Simulation summary

Crystal	Space group	Method	Result	experiment
Heusler Ba₂HgPb	-	r2SCAN meta-GGA	volumetric mass density 7.40 g/cm^3; ΔE vs. competing phases -45 meV atom⁻¹; cohesive energy E_c 2.58 eV atom⁻¹	-
Ba2CuWO6	I4/mmm	r2SCAN meta-GGA	volumetric mass density 7.61 g/cm^3; ΔE vs. competing phases 10 meV atom⁻¹; cohesive energy E_c 5.80 eV atom⁻¹	-
NiPd3Zn	P4/nmm	r2SCAN meta-GGA	volumetric mass density 10.75 g/cm^3; cohesive energy E_c 3.95 eV atom⁻¹; Fermi-level density of states 0.44 per eV per atom	-
CsSb₂Zn₂	I4/mmm, no. 139	r²SCAN+rVV10	volumetric mass density 5.68 g/cm^3; ΔE vs. competing phases -16 meV atom⁻¹; cohesive energy E_c 2.30 eV atom⁻¹; Fermi-level density of states 0.21 per eV per atom	-
B₄HfTa	P6/mmm, no. 191	r2SCAN meta-GGA	volumetric mass density 11.78 g/cm^3; cohesive energy E_c 7.40 eV atom⁻¹; Fermi-level density of states 0.20 per eV per atom	-
HMnO₂	C2/m, no. 12	r2SCAN meta-GGA	volumetric mass density 4.06 g/cm^3; ΔE vs. competing phases 42 meV atom⁻¹; cohesive energy E_c 4.48 eV atom⁻¹	HMnO2 (manganite (γ), P21/c): density = 4.3 g/cm³
Cr₂PbS₄	Fd-3m, no. 227	r2SCAN meta-GGA	volumetric mass density 4.79 g/cm^3; cohesive energy E_c 3.92 eV atom⁻¹	Cr2PbS4 (hexagonal): density = 4.756 g/cm³ (calculated from measured lattice parameters, X-ray density)
K₂O₉Te₃Ti	P6₃/m, no. 176	r2SCAN meta-GGA	volumetric mass density 3.66 g/cm^3; ΔE vs. competing phases 77 meV atom⁻¹; cohesive energy E_c 4.29 eV atom⁻¹	-
PPdS	Pbcn, no. 60	r²SCAN+rVV10	volumetric mass density 5.18 g/cm^3; ΔE vs. competing phases -60 meV atom⁻¹; cohesive energy E_c 4.20 eV atom⁻¹	density = 5.23 g/cm³ (single crystal, from lattice constants, X-ray diffraction)
BiCsRb₂	F-43m, no. 216	r²SCAN+rVV10	volumetric mass density 4.58 g/cm^3; ΔE vs. competing phases 52 meV atom⁻¹; cohesive energy E_c 1.71 eV atom⁻¹	-
Ba2NdFeO5	Ima2	r²SCAN+U	volumetric mass density 6.36 g/cm^3; ΔE vs. competing phases 12 meV atom⁻¹	-
KMnN₂	Pnma, no. 62	r2SCAN meta-GGA	volumetric mass density 3.40 g/cm^3; cohesive energy E_c 3.76 eV atom⁻¹; Fermi-level density of states 0.32 per eV per atom	-